Zn5AuPdMg (C2/m, monoclinic) was studied in DFT (r2SCAN), where its volume per atom equals 15.5 Å^3/atom. Within DFT (r2SCAN), IrRuRh3Pt2 (Cm) is found to have an average distance d_avg from Ru to the 12 nearest atoms of 2.705 angstrom and an average distance d_avg from Ir to the 12 nearest atoms of 2.713 angstrom. AlGa5N3As3 (P31m, trigonal) was studied in DFT-PBEsol, where its elastic Debye temperature θD equals 365.2 K. Within HSE06+D3(BJ), a 2D slab of antimony phosphide (SbP) (P-1, triclinic) (1 ML) is found to have a calculated electronic band gap of 0.00 eV. Within PBEsol+DMFT, Nb2Cu3O8 (P-1, triclinic) (remark: not the ground state) is found to have a largest instantaneous d-shell magnetic moment of 0.978 μB. The (1 0 1) face of Co2SmGe2 (I4/mmm, tetragonal) (t_film = 11.0 Å) was studied in DFT-PBEsol, where its magnetic moment equals 1.13 μB/atom. Within DFT (LDA), an arsenic-for-titanium substitution (AsTi) in AlB2-type titanium diboride (P6/mmm, hexagonal) (1 in every 8 substituted) (remark: doubtful: it includes the strain energy of another functional's geometry) is found to have a substitution energy E_sub of 7.61 eV. Within hybrid DFT (HSE06), a (100)-oriented slab of In3Y4Mg (slab thickness ca. 10 Å, Miller indices {110} in the underlying cubic lattice, Pb substitution at the outermost In positions) is found to have a calculated electronic band gap of 0.00 eV. TaCoAl2 (P4/mmm) was studied in DFT-PBEsol, where its lowest zone-center optical phonon frequency (negative if imaginary) equals 140.8 1/cm. The (1 0 0) face of ZnPt7Si2 (I4/mmm, tetragonal) (t_film = 5.9 Å) was studied in hybrid DFT (HSE06), where its WF equals 5.16 eV. Within PBEsol+DMFT, the (1 1 0) face of Ni3Ir (P4/mmm, tetragonal) (t_film = 5.5 Å) is found to have a largest lasting magnetic moment of any d shell in the paramagnetic regime of 0.592 μB, a largest instantaneous d-shell magnetic moment of 1.051 μB and a m*/m_band of 2.000. The (100) surface of ScMnGe (P4/nmm) (9.5 Å film) was studied in PBEsol+DMFT, where its calculated electronic band gap equals 0.00 eV. Within DFT (r2SCAN), As substituting for Si in hexagonal WSi2 (P6222) (1 in 18) is found to have a unit-cell parameter a of 4.594 angstrom, a c-axis length of 6.648 angstrom, an average bond length at the dopant site (10 nearest neighbors) of 2.660 angstrom and a change in cell volume per atom of 1.198 %. Within DFT (r2SCAN), Ca2NCl (P63/mmc) is found to have a unit-cell parameter a of 3.641 angstrom and a c-axis length of 13.22 angstrom. Within MS-PBEl, the (1 0 0) face of osmium ditelluride (OsTe2) (Pnnm, orthorhombic) (t_film = 15.8 Å) (remark: doubtful: it includes the strain energy of another functional's geometry) is found to have a surface energy σ of 1.67 J/m². A neutral scandium antisite on the yttrium site (ScY) (site 3 of 4) in ScYN2 (Pmm2, orthorhombic) (supercell size: 32 atoms, reference: pure elements) was studied in PET-OMat-S (machine-learned potential), where its ΔEf equals -0.29 eV. A silicon-for-antimony substitution (SiSb) in AgLaSb (P6_3/mmc, hexagonal) (1 in every 12 substituted) was studied in hybrid DFT (HSE06) (remark: doubtful: it includes the strain energy of another functional's geometry), where its substitution energy E_sub equals 1.20 eV. The (1 0 0) face of Cu5CsSe3 (Pmma, orthorhombic) (t_film = 5.0 Å) was studied in SevenNet-l3i5 (machine-learned potential), where its surface energy σ equals 0.27 J/m². Within DFT-PBEsol, I substituting for S (site 2 of 2) in K2CdSnS4 (C2) (4.17% I) is found to have a total spin moment per cell of 1 μB and a maximum local spin moment of 0.176 μB. Within hybrid DFT (HSE06), Sn2CuLi2 (I4_1/amd, tetragonal) is found to have a calculated electronic band gap of 0.00 eV. AlCuCo3 (P2/m, monoclinic) was studied in vdW-DF, where its DOS within ~0.4 eV of EF equals 1.082 states/eV per atom, its spin polarization near the Fermi level equals -49.09 % and its maximum local spin moment equals 1.540 μB. AuPt (Pmmn, orthorhombic) was studied in r2SCAN+SOC, where its volume per atom equals 16.3 Å^3/atom. Re substituting for V in α-Cu3V2O8 (P-1) (1 in 4) was studied in LDA+U, where its total spin moment per cell equals 4 μB and its maximum local spin moment equals 0.609 μB. Within DFT-PBEsol, the (100) surface of La2RhAl4Ge2 (I4/mmm) (6.4 Å film) is found to have a surface energy σ of 1.32 J/m².